First-principles data

r2SCAN + SOC predicts that NaK3Se4 (#71) has a valence spin splitting of 0.00 meV, a valence spin splitting coefficient α of 0.00 eV Å, a conduction spin splitting of 0.00 meV and a conduction spin splitting coefficient α of 0.00 eV Å.
r2SCAN + SOC predicts that Zn2BaRb2Se4 (#12) has a valence spin splitting of 0.00 meV, a valence spin splitting coefficient α of 0.00 eV Å, a conduction spin splitting of 0.00 meV and a conduction spin splitting coefficient α of 0.00 eV Å.
r2SCAN + SOC gives Ga2Se5 (I4/m) a valence spin splitting of 0.00 meV, a valence spin splitting coefficient α of 0.00 eV Å, a conduction spin splitting of 0.00 meV and a conduction spin splitting coefficient α of 0.00 eV Å.
r2SCAN + SOC gives CsAsIF3 (#12) a valence spin splitting of 0.00 meV, a valence spin splitting coefficient α of 0.00 eV Å, a conduction spin splitting of 0.00 meV and a conduction spin splitting coefficient α of 0.00 eV Å.